Compound	System	Functional	Remark	Result
reaction MoCp2Cl2* → MoCp2Cl* + Cl* on Mo(110) precovered with 11.4 O per nm²	1.75 nm² cell	harmonic transition-state theory on rev-vdW-DF2	this method missed its lab check on clean surfaces' barriers; the layer has a lower arrangement that the search missed; the barrier may be far too high, as the path may not begin at the reactant's lowest pose; the layer rearranges into a higher form than its reference, and a lower one may exist; no saddle was found on the path; may be too fast, as any rise to the separated fragments isn't counted	log10 k_fwd (s⁻¹) at 200 °C 7.4; log10 k_fwd (s⁻¹) at 300 °C 8.6; log10 k_fwd (s⁻¹) at 400 °C 9.5
Rh(hfac)(CO)2(ads) → Rh(hfac)(CO)(ads) + CO(ads) on Rh(211) bearing 10.1 H atoms per square nanometre	1.78 nm² cell, hfac: hexafluoroacetylacetonate	harmonic transition-state theory on RPBE//rev-vdW-DF2	may be too fast, as any rise to the separated fragments isn't counted; the reactant is unbound in this method, so this means little	log10 k_fwd (s⁻¹) at 200 °C 12.4; log10 k_fwd (s⁻¹) at 300 °C 12.5; log10 k_fwd (s⁻¹) at 400 °C 12.6
MoCl4* + SiI3* → MoCl3* + SiClI3* over the Si-terminated (10-11) surface of the hexagonal polymorph of MoSi2	-	harmonic transition-state theory on rev-vdW-DF2	this method missed its lab check on barriers; the surface itself rearranges; an adsorbate has partly split; a lower path, on which other bonds change too, may exist	log₁₀(k1/s⁻¹), forward step, per site with θ = 1 for each adsorbed reactant, T = 200 °C -4.7; log₁₀(k1/s⁻¹), forward step, per site with θ = 1 for each adsorbed reactant, T = 300 °C -1.6; log₁₀(k1/s⁻¹), forward step, per site with θ = 1 for each adsorbed reactant, T = 400 °C 0.5
the reaction CFO* → CF* + O* on Ru(0001) precovered with 9.8 O per nm²	1.02 nm² cell	harmonic transition-state theory on r2SCAN+rVV10//rev-vdW-DF2	the same calculation in rev-vdW-DF2 missed its lab check on clean surfaces' barriers; the barrier may be too high, as the path starts above the reactants' lowest state; the layer rearranges into a higher form than its reference, and a lower one may exist	log10 k_fwd (s⁻¹) at 200 °C -5.1; log10 k_fwd (s⁻¹) at 300 °C -2.0; log10 k_fwd (s⁻¹) at 400 °C 0.3; base-10 logarithm of the per-site reverse rate constant in s⁻¹ at 300 °C and unit coverages -1.3
SiFI3* → SiFI2* + I* step on ZrSi2(021) with Si termination and axes c < a < b	-	harmonic transition-state theory on RPBE//rev-vdW-DF2	the saddle is mainly another motion than the bond's breaking; the reactant is unbound in this method, so this means little	log10 k_fwd (s⁻¹) at 200 °C 10.9; log10 k_fwd (s⁻¹) at 300 °C 11.1; log10 k_fwd (s⁻¹) at 400 °C 11.3
the reaction Al(hfac)(CH3)* → Al(CH3)* + hfac* on Al/Cu-terminated θ-CuAl2(101)	hfac: hexafluoroacetylacetonate	harmonic transition-state theory on r2SCAN+rVV10//rev-vdW-DF2	the same calculation in rev-vdW-DF2 missed its lab check on barriers; the saddle has no imaginary mode on a rigid slab	log10 k_fwd (s⁻¹) at 200 °C -1.6; log10 k_fwd (s⁻¹) at 300 °C 1.1; log10 k_fwd (s⁻¹) at 400 °C 2.9
the reaction AlHF2* → AlHF* + F* on Al-terminated NiAl(100)	-	harmonic transition-state theory on optB88-vdW//rev-vdW-DF2	the same calculation in rev-vdW-DF2 missed its lab check on barriers	log10 k_fwd (s⁻¹) at 200 °C 8.5; log10 k_fwd (s⁻¹) at 300 °C 9.3; log10 k_fwd (s⁻¹) at 400 °C 9.9; base-10 logarithm of the per-site reverse rate constant in s⁻¹ at 300 °C and unit coverages 8.0; log10 of the reactive sticking coefficient at 300 °C 0.0
the reaction Ir(cod)(Cp)* → Ir(Cp)* + cod* on Ir(211) precovered with 7.7 CO per nm²	1.82 nm² cell, cod: 1,5-cyclooctadiene	harmonic transition-state theory on RPBE//rev-vdW-DF2	the barrier may be too high, as the path starts above the reactants' lowest state; no saddle was found on the path; may be too fast, as any rise to the separated fragments isn't counted; the reactant is unbound in this method, so this means little	log10 k_fwd (s⁻¹) at 200 °C -68.6; log10 k_fwd (s⁻¹) at 300 °C -54.2; log10 k_fwd (s⁻¹) at 400 °C -44.0